Task: estimate the r2SCAN result for YCuGa2 (No. 63).
Answer: ρλ along the worst axis 15.8 ×10⁻¹⁶ Ω m²

Q: What does r2SCAN give for LaAgAuSi2 (No. 119)?
A: The ε_1 at 633 nm is 6.4 and the imaginary part of the dielectric function at 633 nm is 15.

Q: What does r2SCAN give for BaRhO3 (R-3m)?
A: The mean atoms-in-molecules (AIM) basin volume for Ba is 22.5 Å³, the mean atoms-in-molecules (AIM) basin volume for Rh is 10.5 Å³ and the mean atoms-in-molecules (AIM) basin volume for O is 12.3 Å³.

Task: estimate the r2SCAN+rVV10 result for Rb2LiVSe4 (No. 70).
Answer: calculated lowest direct bandgap 1.36 eV

Task: estimate the r2SCAN+rVV10 result for SrGeSe2 (No. 31).
Answer: avg. Bader charge (Sr) 1.49 e, avg. Bader charge (Ge) 0.71 e and avg. Bader charge (Se) -1.10 e

Task: estimate the r2SCAN+U result for Ba3CoTc2O9 (No. 12).
Answer: magnetic moment 0.00 μB per atom

Task: estimate the r2SCAN result for Pu2Rh3Al (R-3m).
Answer: Pu 6d PDOS per atom integrated over occupied states 2.4, Pu 6d-band center vs. E_F (occupied states) -2.85 eV, Pu 5f PDOS per atom integrated over occupied states 5.3, Pu 5f-band center vs. E_F (occupied states) -1.25 eV, Rh 4d PDOS per atom integrated over occupied states 8.3 and Rh 4d-band center vs. E_F (occupied states) -2.68 eV

Task: estimate the r2SCAN+rVV10 result for SrSbS2I (No. 11).
Answer: V_zz(Sr) 4.85 ×10²¹ V/m², η_Q(Sr) 0.41, Sr NQCC (absolute value) 35.7 MHz, highest NQR transition frequency for Sr 5.87 MHz, V_zz(Sb) -27.9 ×10²¹ V/m² and η_Q(Sb) 0.84

Q: What does r2SCAN give for BaHfH6 (No. 13)?
A: The effective electron mass at 10° to the [10−1] direction is 0.77 m0, the effective electron mass in the b direction is 0.96 m0 and the effective electron mass at 11° to the [101] direction is 1.8 m0.

Q: What does r2SCAN give for Sr2Cu7 (No. 166)?
A: The density of states at the Fermi level is 0.41 per eV per atom.

Q: What does r2SCAN give for Mg2InSn3 (P4/mmm)?
A: The Sn 5p PDOS per atom integrated over occupied states is 3.0 and the Sn 5p-band center vs. E_F (occupied states) is -3.02 eV.

Q: What does r2SCAN give for ScSn (No. 141)?
A: The color coordinate L* is 78, the a* value is 0.00, the CIELAB b* is -2 and the CIELAB chroma C* is 2.

Task: estimate the r2SCAN result for Hf2VPd4As4 (No. 6).
Answer: distance between the nearest palladium and arsenic atoms 2.46 angstrom, distance between the nearest vanadium and arsenic atoms 2.49 angstrom and distance between the nearest hafnium and arsenic atoms 2.73 angstrom

Task: estimate the r2SCAN result for CaCoN (No. 123).
Answer: Co 3d PDOS per atom integrated over occupied states 7.7, centroid of the occupied Co 3d PDOS (E_VBM = 0) -2.11 eV, N 2p PDOS per atom integrated over occupied states 4.5 and centroid of the occupied N 2p PDOS (E_VBM = 0) -4.09 eV

Task: estimate the HSE06 result for MnInF6 (No. 2).
Answer: calculated lowest direct bandgap 3.46 eV

Task: estimate the r2SCAN result for MgSc3Hf2N6 (No. 12).
Answer: ε_1 at 633 nm 3.6 and imaginary part of the dielectric function at 633 nm 0.44